First-principles data

Task: estimate the WC result for PdMoTe4 (P-3m1) (on the lattice of PtMoTe4).
Answer: density of states within about 0.2 eV of the Fermi energy 0.628 states/eV per atom

Task: estimate the PBEsol result for PdAu₆Cu₂Sn₃ (P-3m1) (at 6 GPa).
Answer: atomic volume 16.6 Å^3/atom

Q: What does LDA give for a two-dimensional structure of CoCl₂?
A: The magnetic moment is 1.01 μB/atom.

Task: estimate the HSE06@PBE result for Cd₄ZnTe₅ (Imm2) (-2% biaxial strain in the (001) plane).
Answer: calculated E_g 1.42 eV
Experimentally, Cd0.8Zn0.2Te (alloy, F-43m) has an optical gap of 1.57 eV (300 K, transmission cut-on energy, optical transmission).

Q: What does WC give for a two-dimensional structure of BiSbSeTe₂ (+1.5% biaxial strain in its plane) (remark: doubtful)?
A: The electron affinity is 4.44 eV.

Task: estimate the SevenNet-l3i5 (machine-learned potential) result for HfTi₃Si₄ (Pmmm) (+4.5% biaxial strain in the (001) plane, other dimensions held).
Answer: energy relative to the unstrained structure 41.35 meV per atom and half-trace of the in-plane stress tensor (compression negative) 8.850 GPa

Q: What does PBEsol give for Ba₂SiVS₆ (P-3m1)?
A: The atomic volume is 21.3 Å^3/atom.

Q: What does r²SCAN+D3(BJ) give for WPtS4 (C2/m) (at 3 GPa)?
A: The atomic volume is 18.4 Å^3/atom.

Q: What does PET-MAD-S 1.6+D3(BJ) (machine-learned potential) give for Cd₂Mg₂S₃Se (Pmm2)?
A: The minimum optical phonon frequency ω_min at the Γ point (imaginary modes negative) is 45.41 cm^-1.

Q: What does PBE give for CsFeS₂ (Immm) (+1% uniaxial strain along [010]) (remark: doubtful: it relaxed to a cell whose proportions differ from the given one's by over 8%)?
A: The magnetic moment is 0.00 μB/atom.

Q: What does LDA give for BiAsSTe₂ (R3m)?
A: The atomic volume is 26.5 Å^3/atom.

Task: estimate the PET-OMat-S (machine-learned potential) result for Ru₃Sn₂ (R-3m).
Answer: C44 28.76 GPa, ν_VRH 0.422, polycrystalline longitudinal sound velocity 4.301 km s⁻¹, shear sound speed (polycrystalline) 1.581 km s⁻¹ and θ_D from the mean sound velocity 204.1 K

Q: What does PBE give for Hf2Ta3V2C7 (R3m) (+1.2% biaxial strain in the (0001) plane)?
A: The density of states within about 0.4 eV of the Fermi energy is 0.342 states/eV per atom.

Task: estimate the PBEsol result for Cd₄SSe₂Te (Pmm2) (-1% uniaxial strain along [010]).
Answer: longest Se–neighbour distance in the first coordination sphere 2.644 angstrom and average strain perpendicular to the loading direction 0.360 %

Q: What does revPBE give for YNiO₃ (R-3c) (on the lattice of LaNiO3)?
A: The magnetic moment is 0.18 μB/atom.

Task: estimate the PET-OMAD-S (machine-learned potential) result for AuTe2I (Pmma) (+4.5% shear strain between [010] and [100]).
Answer: energy relative to the unstrained structure 1.587 meV per atom and shear stress τ 0.342 GPa